{"formula": "reaction Rh(CH2CHCHCH)(Cp)* → Rh(Cp)* + CH2CHCHCH* on Rh(100)", "xc": "harmonic transition-state theory on RPBE//rev-vdW-DF2", "remark": "an adsorbate's ring lies on the surface, and has nearly left its metal; the barrier may be too low, as DFT didn't follow the whole path", "log10 of the forward rate constant in s⁻¹ (200 °C)": 6.2, "log10 of the forward rate constant in s⁻¹ (300 °C)": 7.5, "log10 of the forward rate constant in s⁻¹ (400 °C)": 8.4}
{"formula": "H atom transfer from adsorbed CH₃ to the Al-terminated NiAl(100) surface, leaving CH₂*", "xc": "harmonic transition-state theory on rev-vdW-DF2", "remark": "this method missed its lab check on barriers", "log10 of the forward rate constant in s⁻¹ (200 °C)": -0.3, "log10 of the forward rate constant in s⁻¹ (300 °C)": 1.8, "log10 of the forward rate constant in s⁻¹ (400 °C)": 3.3, "log10 of the backward rate constant in s⁻¹ (300 °C, per site at unit coverages)": 0.3}
{"formula": "reaction Ru(C2H5)Cp(CO)2* → RuCp(CO)2* + C2H5* on Ru(10-15) precovered with 8.9 NH per nm²", "case": "A = 1.69 nm²", "xc": "harmonic transition-state theory on RPBE//rev-vdW-DF2", "remark": "may be too fast, as any rise to the separated fragments isn't counted; the reactant is unbound in this method, so this means little", "log10 of the forward rate constant in s⁻¹ (200 °C)": -5.7, "log10 of the forward rate constant in s⁻¹ (300 °C)": -2.4, "log10 of the forward rate constant in s⁻¹ (400 °C)": -0.1}
{"formula": "*MoF₆ → *MoF₅ + *F on Mo(321) predosed with oxygen to 10.8 atoms nm⁻²", "case": "A = 1.11 nm²", "xc": "harmonic transition-state theory on RPBE//rev-vdW-DF2", "remark": "the layer rearranges into a higher form than its reference, and a lower one may exist; it may split as it lands; may be too fast, as any rise to the separated fragments isn't counted; further bonds break past the saddle", "log10 of the forward rate constant in s⁻¹ (200 °C)": 9.1, "log10 of the forward rate constant in s⁻¹ (300 °C)": 9.6, "log10 of the forward rate constant in s⁻¹ (400 °C)": 10.0}
{"formula": "elementary step acac* + NH₃* -> Hacac* + NH₂* on the Ir(100) surface", "case": "Hacac: acetylacetone (enol), acac: acetylacetonate", "xc": "harmonic transition-state theory on rev-vdW-DF2", "remark": "this method missed its lab check on barriers", "log10 of the forward rate constant in s⁻¹ (200 °C, per site at unit coverages)": 1.8, "log10 of the forward rate constant in s⁻¹ (300 °C, per site at unit coverages)": 3.6, "log10 of the forward rate constant in s⁻¹ (400 °C, per site at unit coverages)": 4.8, "log10 of the backward rate constant in s⁻¹ (300 °C, per site at unit coverages)": 3.2}
{"formula": "reaction Ti(C6H6)2* → Ti(cyclo[CCHCHCHCHCH])(C6H6)* + H* on Si-terminated C54-TiSi2(111) precovered with 3.9 N(CH3)2 per nm²", "case": "A = 1.82 nm²", "xc": "harmonic transition-state theory on optB88-vdW//rev-vdW-DF2", "remark": "the same calculation in rev-vdW-DF2 missed its lab check on clean surfaces' barriers; the surface itself rearranges; the layer rearranges into a higher form than its reference, and a lower one may exist; the search may have missed a lower arrangement of the layer; may be too fast, as any rise to the separated fragments isn't counted", "log10 of the forward rate constant in s⁻¹ (200 °C)": -6.8, "log10 of the forward rate constant in s⁻¹ (300 °C)": -3.8, "log10 of the forward rate constant in s⁻¹ (400 °C)": -1.6, "log10 of the reaction probability per collision from the gas (300 °C, if the layer doesn't block it)": -14.4}
{"formula": "reaction MoOCl₄* + SiI₃* → MoOCl₃* + SiClI₃* on Si-terminated hexagonal MoSi₂(10-11)", "xc": "harmonic transition-state theory on optB88-vdW//rev-vdW-DF2", "remark": "the same calculation in rev-vdW-DF2 missed its lab check on barriers; the surface itself rearranges; an adsorbate has partly split; the path may rise further; only an estimate, as no saddle converged; further bonds break past the saddle", "log10 of the forward rate constant in s⁻¹ (200 °C, per site at unit coverages)": -5.0, "log10 of the forward rate constant in s⁻¹ (300 °C, per site at unit coverages)": -1.9, "log10 of the forward rate constant in s⁻¹ (400 °C, per site at unit coverages)": 0.3}